Simulation summary

[DFT-LDA] SrPbTi2O6 [Pmm2], +4.5% shear, axes [001] and [100] (remark: doubtful): hole effective mass (harmonic mean over directions) = 1.006 m0
[DFT (PBEsol)] HfWCN [P3m1]: electronic DOS in a window of about ±0.2 eV centered on the Fermi energy = 0.358 states/eV per atom, average band velocity magnitude at EF = 3.689 10⁵ m/s
[DFT (PBEsol)] PbSi3Ge4 [P-4m2]: V/N = 23.5 Å^3/atom
[DFT (PBEsol)] TiS [P-6m2], +1% uniaxial strain along [0001]: lowest zone-center optical phonon frequency (negative if imaginary) = 336.6 cm⁻¹
[GW (G0W0 from PBE)] Ge3SiO8 [P2/m], +2.4% isotropic strain within the (010) plane: calculated band gap = 4.00 eV
[DFT (PBEsol)] CoNiSi [P63/mmc]: density of states at the Fermi energy = 0.646 states/eV per atom, spin polarisation near the Fermi level = -14.47 %, maximum atom-resolved spin moment = 0.203 Bohr magnetons
[DFT (PBEsol)] HfWO5 [C2]: V/N = 12.1 Å^3/atom
[DFT (PBE)] MgFeF4 [Cmmm], ε_[001] = -1.5%, uniaxial: maximum atom-resolved spin moment = 3.700 Bohr magnetons
[SevenNet-l3i5 (machine-learned potential)] CsPbICl2 [P4/mmm]: V/N = 42.1 Å^3/atom
[PBEsol+D3] BiSbSeTe2 [Cm], +4.5% isotropic strain within the (001) plane: calculated minimum direct energy gap = 0.292 eV
[WC] Zr2TaNb2N5 [R3m]: formation energy = -1.69 eV per atom
[MACE-MPA-0 (machine-learned potential)] CrTiCN [Pmmm]: V/N = 8.9 Å^3/atom